LuH [P-3m1, no. 164]
functional: phonons alone in PBEsol, at 300 K
electron λ_mfp(300 K): 10.4 nm

AgLiB2 [R3m, no. 160]
functional: phonons alone in PBEsol, at 300 K
electron λ_mfp(300 K): 10.3 nm

NiLaN [P4_2/mmc, no. 131]
functional: phonons alone in PBEsol, at 300 K
electron λ_mfp(300 K): 5.2 nm

Ti2CdC [P63/mmc]
functional: phonons alone in PBEsol, at 300 K
electron λ_mfp(300 K): 8.3 nm

AcRhC [P42/mmc]
functional: phonons alone in PBEsol, at 300 K
electron λ_mfp(300 K): 9.7 nm

Rh2BaP2 [I4/mmm, no. 139]
functional: phonons alone in PBEsol, at 300 K
electron λ_mfp(300 K): 4.6 nm

CrB-type HfAl [Cmcm]
functional: phonons alone in PBEsol, at 300 K
electron λ_mfp(300 K): 4.9 nm

YNi2Al3 [P6/mmm]
functional: phonons alone in PBEsol, at 300 K
electron λ_mfp(300 K): 7.8 nm

PtBaAs2 [Cmcm, no. 63]
functional: phonons alone in PBEsol, at 300 K
electron λ_mfp(300 K): 6.9 nm

Pd2CdZn [I4/mmm]
functional: phonons alone in PBEsol, at 300 K
electron λ_mfp(300 K): 34.0 nm

LaGeBi [Cmcm, no. 63]
functional: phonons alone in PBEsol, at 300 K
electron λ_mfp(300 K): 12.6 nm

RuZr6Te2 [P-62m, no. 189]
functional: phonons alone in PBEsol, at 300 K
electron λ_mfp(300 K): 3.3 nm

RbCu2S2 [I4/mmm]
functional: phonons alone in PBEsol, at 300 K
electron λ_mfp(300 K): 5.6 nm

CuHfGe2 [P4/nmm, no. 129]
functional: phonons alone in PBEsol, at 300 K
electron λ_mfp(300 K): 7.4 nm

L10 PdZn [P4/mmm]
functional: phonons alone in PBEsol, at 300 K
electron λ_mfp(300 K): 32.4 nm

PtSrSb [P-6m2, no. 187]
functional: phonons alone in PBEsol, at 300 K
electron λ_mfp(300 K): 5.8 nm

Be2PtRh [Fm-3m, no. 225]
functional: phonons alone in r²SCAN, at 300 K
electron λ_mfp(300 K): 36.7 nm

TiHfSi4 [Amm2, no. 38]
functional: phonons alone in PBEsol, at 300 K
electron λ_mfp(300 K): 14.8 nm

NiCuAl3 [P3m1]
functional: phonons alone in PBEsol, at 300 K
electron λ_mfp(300 K): 31.0 nm

PtLaGe2 [Cmcm, no. 63]
functional: phonons alone in r²SCAN, at 300 K
electron λ_mfp(300 K): 6.5 nm

Zr2BTe [P6_3/mmc, no. 194]
functional: phonons alone in PBEsol, at 300 K
electron λ_mfp(300 K): 4.9 nm